Simulation summary

According to r²SCAN, CsSbO₂ (C2/c, No. 15) has an average Cs Bader charge of 0.85 e, an average Sb Bader charge of 1.80 e and an average O Bader charge of -1.32 e.

At the r²SCAN level, intermetallic Zr₂Cu₃Zn₉ (Cmcm, No. 63) shows an average Zr Bader charge of 1.49 e, an average Cu Bader charge of -0.46 e and an average Zn Bader charge of -0.18 e.

According to r²SCAN, intermetallic In₃Ga₃Bi (R3̄, No. 148) has an average In Bader charge of 0.20 e, an average Ga Bader charge of -0.13 e and an average Bi Bader charge of -0.20 e.

At the r2SCAN+U level, RbCaPuCl₆ (rubidium calcium plutonium chloride) (P3̄1c, No. 163) shows an average Rb Bader charge of 0.90 e, an average Ca Bader charge of 1.60 e, an average Pu Bader charge of 2.07 e and an average Cl Bader charge of -0.76 e.

At the r2SCAN+U level, Cr₂SnV₃(PO₄)₆ (P1, No. 1) shows an average Cr Bader charge of 1.78 e, an average Sn Bader charge of 2.75 e, an average V Bader charge of 2.08 e, an average P Bader charge of 3.90 e and an average O Bader charge of -1.50 e.

According to r²SCAN, CaBi₂TiO₆ (calcium bismuth titanium oxide) (R3, No. 146) has an average Ca Bader charge of 1.57 e, an average Bi Bader charge of 1.91 e, an average Ti Bader charge of 2.31 e and an average O Bader charge of -1.29 e.

According to r²SCAN, Ru₂Si (ruthenium silicide) (C2/m, No. 12) has an average Ru Bader charge of -0.42 e and an average Si Bader charge of 0.83 e.

According to r²SCAN, intermetallic YPt₂Ga₃ (P6/mmm, No. 191) has an average Y Bader charge of 1.77 e, an average Pt Bader charge of -1.20 e and an average Ga Bader charge of 0.21 e.